Computed values

- MnFe3 (Pm-3m), +1% biaxial strain in the (001) plane: PBEsol (remark: doubtful) N(E) within ~0.2 eV of EF 1.602 states/eV per atom, avg. Fermi velocity vF 2.803 10⁵ m/s, strain energy per atom 2.306 meV atom⁻¹, ⟨σ∥⟩ (tension positive) 3.829 GPa
- ZrNbCN (R3m), +1% (0001) biaxial strain: PBE N(E) within ~0.2 eV of EF 0.350 states/eV per atom, avg. Fermi velocity vF 6.481 10⁵ m/s, strain energy per atom 3.595 meV atom⁻¹, ⟨σ∥⟩ (tension positive) 4.797 GPa
- GaSe (gallium selenide) (P63/mmc), +2% (11-20) biaxial strain: MS2 N(E) within ~0.2 eV of EF 0.302 states/eV per atom
- Mn3Fe3GaGe (P4mm), +2.25% biaxial (001) strain at constant perpendicular cell length: PBEsol N(E) within ~0.2 eV of EF 0.861 states/eV per atom, spin polarization near EF 14.14 %, maximum local spin moment 2.211 μ_B
- InBi5 (P-62m): PBE (remark: doubtful) N(E) within ~0.2 eV of EF 0.614 states/eV per atom
- L12 ScGa3 (Pm-3m): LDA N(E) within ~0.2 eV of EF 0.421 states/eV per atom
- NbWS3Te (P3m1), +3% (0001) biaxial strain: PBE N(E) within ~0.2 eV of EF 0.734 states/eV per atom
- rock-salt tantalum carbide: PBEsol N(E) within ~0.2 eV of EF 0.311 states/eV per atom, avg. Fermi velocity vF 9.643 10⁵ m/s
- VMnP (P4/nmm), +1% biaxial strain in the (110) plane: PBEsol N(E) within ~0.2 eV of EF 0.802 states/eV per atom, spin polarization near EF -26.33 %, maximum local spin moment 1.520 μ_B
- RuMoN2 (P3m1): r2SCAN N(E) within ~0.2 eV of EF 0.647 states/eV per atom, avg. Fermi velocity vF 2.264 10⁵ m/s
- WTaSe2Te2 (P3m1), at 2 GPa: rev-vdW-DF2 N(E) within ~0.2 eV of EF 0.552 states/eV per atom
- CuAsF4 (Cmmm): PBE (remark: doubtful) N(E) within ~0.2 eV of EF 0.438 states/eV per atom